Hf3RhCo2 in Cmmm, (010) surface, 13.4 Å film by DFT (PBEsol) => density of states within about 0.2 eV of the Fermi energy 0.873 states/eV per atom
orthorhombic Mg$_5$Rh$_6$Cu(001) surface in Immm, No. 71, 19.4 Å film by r²SCAN+SOC => density of states within about 0.2 eV of the Fermi energy 0.873 states/eV per atom
tetragonal Zr$_2$Co$_2$Au(101) surface in P4/mbm, No. 127, 10.3 Å film by hybrid DFT (HSE06) => density of states within about 0.2 eV of the Fermi energy 0.525 states/eV per atom
trigonal SrLaCu$_2$Sb$_2$(11-20) surface in P-3m1, No. 164, 6.6 Å film by DFT (LDA) => density of states within about 0.2 eV of the Fermi energy 0.524 states/eV per atom
orthorhombic Sc$_3$P$_2$(010) surface in Pnma, No. 62, 7.5 Å film by WC => density of states within about 0.2 eV of the Fermi energy 0.892 states/eV per atom
Ti2FePt in P4/mmm, (110) surface, 8.1 Å film by hybrid DFT (HSE06) => density of states within about 0.2 eV of the Fermi energy 0.593 states/eV per atom
Ba2AuCu in R3m by DFT (PBEsol) => density of states within about 0.2 eV of the Fermi energy 0.669 states/eV per atom, Fermi-surface average of v$_F$ 3.529 10⁵ m/s, G$_H$ 8.26 GPa, Young's modulus (Voigt–Reuss–Hill average) 21.71 GPa, elastic stiffness coefficient c$_{11}$ 47.72 GPa, elastic stiffness coefficient c$_{12}$ 21.96 GPa
rhombohedral BaPdNiGa(11-20) surface in R3m, No. 160, 6.4 Å film by DFT (PBEsol) => density of states within about 0.2 eV of the Fermi energy 0.540 states/eV per atom
tetragonal Co$_3$Si in I4/mmm, No. 139 by PBEsol+SOC => density of states within about 0.2 eV of the Fermi energy 1.207 states/eV per atom, largest atomic spin magnetic moment 1.211 μB, magnitude of the largest atomic orbital magnetic moment 0.063 μB
AuIn2 in Fm-3m by DFT (LDA) => density of states within about 0.2 eV of the Fermi energy 0.344 states/eV per atom, Fermi-surface average of v$_F$ 11.53 10⁵ m/s
tetragonal Ca$_3$Pd$_2$ in P4/mbm, No. 127 by HISS => density of states within about 0.2 eV of the Fermi energy 0.355 states/eV per atom
hexagonal SrAuP(11-20) surface in P-6m2, No. 187, 6.4 Å film by DFT (PBEsol) => density of states within about 0.2 eV of the Fermi energy 0.160 states/eV per atom
tetragonal Ti$_3$Ru$_4$Al(100) surface in I4/mmm, No. 139, 4.3 Å film by r²SCAN+D3(BJ)-ATM => density of states within about 0.2 eV of the Fermi energy 0.827 states/eV per atom
cubic Pd$_3$Ag(111) surface in Pm-3m, No. 221, 9.0 Å film by DFT (r2SCAN) => density of states within about 0.2 eV of the Fermi energy 1.148 states/eV per atom
monoclinic LaN$_2$ in C2/c, No. 15 by optPBE-vdW => density of states within about 0.2 eV of the Fermi energy 0.545 states/eV per atom
tetragonal SrHfPd$_2$ in P4/mmm, No. 123 by DFT (r2SCAN) => density of states within about 0.2 eV of the Fermi energy 0.574 states/eV per atom, Fermi-surface average of v$_F$ 4.868 10⁵ m/s
tetragonal TiTa$_2$NbC$_4$ in I-4m2, No. 119 by DFT (PBEsol) => density of states within about 0.2 eV of the Fermi energy 0.320 states/eV per atom, G$_H$ 233.2 GPa, Young's modulus (Voigt–Reuss–Hill average) 563.2 GPa, elastic stiffness coefficient c$_{11}$ 736.9 GPa, elastic stiffness coefficient c$_{12}$ 110.4 GPa, elastic stiffness coefficient c$_{13}$ 116.3 GPa
ZrTiSi2 in Pmn21 by DFT (LDA) => density of states within about 0.2 eV of the Fermi energy 0.293 states/eV per atom
orthorhombic WAlO$_4$(100) surface in Cmmm, No. 65, 9.5 Å film by DFT (r2SCAN) => density of states within about 0.2 eV of the Fermi energy 0.294 states/eV per atom
tetragonal Co$_3$Cu$_4$(100) surface in I4mm, No. 107, 5.0 Å film by DFT (r2SCAN) (remark: doubtful: the cells may differ in a second way, such as a distortion that only some of them made, so their differences needn't come from the stated change) => density of states within about 0.2 eV of the Fermi energy 0.589 states/eV per atom, spin polarisation in the vicinity of the Fermi level -41.86 %
LaPdSn in P-62m by TM => density of states within about 0.2 eV of the Fermi energy 0.313 states/eV per atom
monoclinic HfSbTe$_4$ in C2/m, No. 12 by optB86b-vdW => density of states within about 0.2 eV of the Fermi energy 0.456 states/eV per atom
rhombohedral Pd$_3$S$_2$(10-11) surface in R32, No. 155, 4.4 Å film by TM => density of states within about 0.2 eV of the Fermi energy 0.501 states/eV per atom
hexagonal ordered Hf$_{0.25}$Zr$_{0.5}$Ti$_{0.25}$N(11-20) surface in P-6m2, No. 187, 6.2 Å film by DFT (r2SCAN) => density of states within about 0.2 eV of the Fermi energy 0.476 states/eV per atom